| Compound | Space group | System | experimental value | Theory | Remark | Result |
|---|---|---|---|---|---|---|
| BeZnTe2 | Cm | In substituting for Zn (site 2 of 2), 1 in 8 | - | HSE06 | doubtful: a hybrid seldom loses a moment, so this one has probably kept a false state from its start | calculated maximum gap around the Fermi energy 1.891 eV; calculated energy separation between the highest filled and lowest empty states 0.000 eV; total magnetic moment per cell 0.000 μ_B; largest on-site spin moment 0.000 μ_B |
| K₂O (potassium oxide) | P3̄m1 | - | - | PBEsol | - | calculated bandgap energy 0.37 eV |
| TaNb2MoCo12 | I4mm | neutral Nb vacancy (site 1 of 2), 32-atom cell | - | r2SCAN | - | average outward relaxation of the first-neighbor shell around the defect -0.112 Å; maximum atomic displacement in the host lattice 0.131 Å |
| CuLu₃MgRh₃Zn | Pm | - | - | PET-OMAD-S (machine-learned potential) | - | bulk modulus B 107 GPa |
| intermetallic CrPtNi₃(100) surface | C2/m | 19.0 Å slab | - | r2SCAN | - | calculated bandgap energy 0.00 eV |
| Sr2ZrPbO6 | R3 | - | - | DSH | - | calculated bandgap energy 5.06 eV |
| RbLiSe (rubidium lithium selenide) | P4/nmm | (100) facet, 6.8 Å slab | - | PET-MAD-S 1.6 (machine-learned potential) | - | E_surf 0.41 J/m^2 |
| ordered Sr₀.₅Ca₂.₅IrO₆ | P1 | - | - | sX-LDA | doubtful: the cells may be in different spin or electronic states, so their differences needn't come from the stated change | calculated bandgap energy 1.71 eV |
| intermetallic Y₂LuAu₅ | Amm2 | - | - | HSE06 | - | cell volume per atom 21.9 Å³ per atom |
| intermetallic RuIr₃(111) surface | Pm3̄m | 11.0 Å slab | - | TM | doubtful: it includes the strain energy of another functional's geometry | E_surf 3.06 J/m^2 |
| LTO CuLa₂O₄ | - | potassium-on-lanthanum substitution, 1 out of 8 | - | MACE-MPA-0 (machine-learned potential) | - | energy of substitution 5.34 eV |
| Nb5Te | Cmmm | (010) surface, 6.9 Å film | - | PBEsol | - | E_surf 2.99 J/m^2 |
| Ti₂ZnO (titanium zinc oxide) | P2₁/m | neutral vacant zinc site, 32-site supercell | - | r2SCAN | - | average outward relaxation of the first-neighbor shell around the defect -0.074 Å; maximum atomic displacement in the host lattice 0.251 Å |
| ZnSb₂ (zinc antimonide) | P2₁/c | (001) facet, 8.6 Å slab | - | HSEsol+SOC | doubtful: it includes the strain energy of another functional's geometry | E_surf 0.46 J/m^2 |
| fcc Zr(110) surface | - | 11.0 Å slab | Zr (α (hcp), P63/mmc): mean surface energy = 1.9 J/m² | EAM (force field) | - | E_surf 1.63 J/m^2 |
| ordered Zr₀.₆₂₅Ti₀.₃₇₅N | P2/m | neutral antisite zirconium on the titanium sublattice (site 2 of 3), 32-atom simulation cell, with respect to the elemental phases | - | PBEsol | - | energy of formation -0.01 eV |
| MnV₂O₄ (manganese vanadium oxide) | I4₁/amd | lead-on-vanadium substitution, 1 out of 8 | - | r2SCAN | not the ground state; doubtful: the cells may differ in a second way, such as a distortion that only some of them made, so their differences needn't come from the stated change | DOS within ~0.4 eV of E_F 0.323 states/eV per atom |
| Mo₃S₅Se₃Ti | Cm | nitrogen-on-selenium substitution (site 2 of 3), 1 out of 6 | - | r2SCAN | - | DOS within ~0.4 eV of E_F 0.336 states/eV per atom |
| MgAg₂TiSe₄ (magnesium silver titanium selenide) | I4̄ | (100) facet, 11.8 Å slab | - | HSE06 | - | calculated lowest direct band-gap energy E_dir 2.304 eV |
| Y₂SnS (yttrium tin sulfide) | I4₁/amd | - | - | HSE06 | - | Debye characteristic temperature from elastic data 315.6 K |
| intermetallic PdNi₃(101̄0) surface | R3̄m | 4.4 Å slab | - | r2SCAN | - | vacuum work function 4.62 eV |
| intermetallic PdGa₄Al | I4/mcm | cadmium-on-aluminum substitution, dopant: Cd, 25% | - | HSE06 | doubtful | DOS within ~0.4 eV of E_F 0.246 states/eV per atom |
| As₂GeHf₆ | P31m | niobium-on-hafnium substitution (12-fold site), 1 out of 18 | - | r2SCAN | - | energy of substitution 0.45 eV |
| intermetallic Mg₂YAu(001) surface | Cmcm | 12.0 Å slab | - | PBEsol | - | vacuum work function 3.27 eV |
| intermetallic Ru₄Ir₃RhCo₆ | Pm | - | - | r2SCAN | - | DOS within ~0.4 eV of E_F 1.006 states/eV per atom; spin polarisation of the electronic states near the Fermi level -31.76 %; largest on-site spin moment 2.025 μ_B |
| OTeU | P4/nmm | - | - | r2SCAN-L | doubtful | DOS within ~0.4 eV of E_F 0.905 states/eV per atom; spin polarisation of the electronic states near the Fermi level 87.29 % |
| V5Sb4 | I4/m | Mo substituting for V (12-fold site), 1 in 15 | - | r2SCAN+SOC | - | energy of substitution 0.05 eV |
| ClCuSeTe | P2₁/c | - | - | LDA | - | directionally averaged hole effective mass (harmonic mean) 2.069 m0 |
| Hf3ZrTaS10 | P3m1 | Nb substituting for Hf (site 2 of 3), 1 in 9 | - | vdW-DF-C09 | - | DOS within ~0.4 eV of E_F 0.282 states/eV per atom |
| intermetallic Ti₃TaCoAl₅(110) surface | P4mm | 4.0 Å slab | - | r2SCAN+rVV10 | - | magnetic moment 0.36 μ_B/atom |
| FeSbTe(001) surface | P2₁/c | 5.9 Å slab | - | PBEsol | - | E_surf 0.75 J/m^2 |
| Ti₃TaAl₂C₂ (titanium tantalum aluminum carbide) | P3m1 | (112̄0) facet, 7.6 Å slab | - | r2SCAN | - | average nearest-neighbour interatomic distance 2.228 Å; slab thickness between the outermost nuclei 6.121 Å; minimum interatomic distance 1.998 Å |